Q³ α-cristobalite SiO₂(101) surface (4.9 SiOH nm⁻²), band of the Hf-N stretch of N bonded to two C and Hf (mixed with the rock of CH3 bonded to C; the highest in wavenumber of 3 such; one mode per cell) at the reacting site after the step O-H* + Hf(NEtMe)4 → O-Hf(NEtMe)3* + HNEtMe, 1.6 nm² cell | rev-vdW-DF2 (remark: such values missed their lab check in r2SCAN+rVV10; the product may have lower forms) | ω_harm: 562 cm⁻¹
β-Si3N4 (P63/m), Ge on Si's site next to Si on N's site, charge +2, Cs symmetry, local vibrational mode: the 3rd highest of 3, mostly of atoms other than the defect's Si, in a phonon gap | PBEsol at r2SCAN's lattice (remark: its lab check passed, but had no case like this; may lie within the host's longitudinal optical band) | harmonic vibrational wavenumber: 754 cm⁻¹
bare (0001)-oriented Ru, band of the rock of CH3 bonded to N (the highest in wavenumber of 3 such; one mode per cell) at the reacting site before the step NMe2* → NMe* + CH3* (earlier: NMe2 is adsorbed alone), 1.0 nm² cell | rev-vdW-DF2 (remark: such values missed their lab check in r2SCAN+rVV10) | ω_harm: 1168 cm⁻¹
amorphous InGaZnO4 with 6.9 OH per nm², band of the wag of SiH2 bonded to two O (mixed with the antisymmetric Si-O stretch of O bonded to Ga and Si; one mode per cell) at the reacting site after the step O-H* + O-SiH3* → (O)2SiH2* + H2 (earlier: SiH3(NiPr2) binds at O-H and loses NiPr2 as HNiPr2), 1.2 nm² cell | DFT-PBEsol (remark: such values missed their lab check in r2SCAN+rVV10; one small patch, and a learned potential made the glass; the product may have lower forms) | ω_harm: 890 cm⁻¹
hydroxylated monoclinic HfO₂(-111) slab carrying 2.3 bridging and 2.3 terminal OH groups per square nanometer, band of the Hf-O stretch of O bonded to Hf and Si (the higher in wavenumber of 2 such; one mode per cell) at the reacting site after the step O-H* + SiH3(NSi2H6) → O-SiH3* + disilazane, 1.3 nm² cell | DFT-PBEsol (remark: such values missed their lab check in r2SCAN+rVV10; the product may have lower forms) | ω_harm: 592 cm⁻¹